NiCu4 (space group I4/mmm, #139); r2SCAN; volume: 11.2 Å³ per atom
RbRhF5 (space group Imma, #74); HSE06; calculated band gap: 2.69 eV
Cu2CrTi3S8 (space group R-3m, #166); r2SCAN; site moments (Ti): 0.19 μB
Cs3ScSe3 (space group C2/m, #12); r2SCAN+rVV10 shifted to the HSE06 gap; refractive index at long wavelengths: 1.96; electronic permittivity: 3.82; refractive index at 589 nm: 2.04; birefringence at long wavelengths: 0.084; birefringence at 589 nm: 0.106; Abbe number: 14
Ti4Mn5Al (space group P4/mmm, #123); r2SCAN; electrons per atom (filled shells, Ti 3d): 3.0; band centre from the Fermi level (filled shells, Ti 3d): -1.74 eV; electrons per atom (filled shells, Mn 3d): 5.9; band centre from the Fermi level (filled shells, Mn 3d): -2.09 eV; electrons per atom (filled shells, Al 3p): 2.6; band centre from the Fermi level (filled shells, Al 3p): -3.56 eV
Fe2Cr3O12 (space group P21/c, #14); r2SCAN+U; mean Bader basin volume (Fe): 7.5 Å³; mean Bader basin volume (Cr): 7.3 Å³; mean Bader basin volume (O): 16.6 Å³
Zn2SnSb3 (space group Cc, #9); r2SCAN+rVV10; volume: 29.6 Å³ per atom
V3Zn2C (space group P4132, #213); r2SCAN; interband ε2 (0.5 eV): 44; interband ε2 (0.75 eV): 35; interband ε2 (1 eV): 37; interband ε2 (1.25 eV): 34; interband ε2 (1.5 eV): 33; interband ε2 (2 eV): 21